Simulation summary

Task: estimate the r²SCAN result for Sr5B4TeO14 (space group P4/mnc).
Answer: elastic constant (C11) 122 GPa, elastic constant (C12) 64.4 GPa, elastic constant (C13) 55.6 GPa, elastic constant (C33) 184 GPa, elastic constant (C44) 37.3 GPa and elastic constant (C66) 60.2 GPa

Task: estimate the r²SCAN result for ScMoRh<sub>6</sub> (space group P4/mmm).
Answer: elastic constant (C11) 444 GPa, elastic constant (C12) 101 GPa, elastic constant (C13) 180 GPa, elastic constant (C33) 399 GPa, elastic constant (C44) 184 GPa and elastic constant (C66) 101 GPa

Task: estimate the r²SCAN result for La<sub>3</sub>Au<sub>2</sub>Ge<sub>4</sub> (space group C2/m).
Answer: elastic constant (C11) 138 GPa, elastic constant (C12) 58.9 GPa, elastic constant (C13) 50.7 GPa, elastic constant (C22) 159 GPa, elastic constant (C23) 60.6 GPa and elastic constant (C33) 144 GPa

Q: What does r2SCAN+U give for CuCo<sub>2</sub>(AsO<sub>4</sub>)<sub>2</sub> (space group P-1)?
A: The elastic constant (C24) is 5.4 GPa, the elastic constant (C25) is 14.6 GPa, the elastic constant (C26) is -10.4 GPa, the elastic constant (C34) is 16.1 GPa, the elastic constant (C35) is 25.6 GPa and the elastic constant (C36) is -12.3 GPa.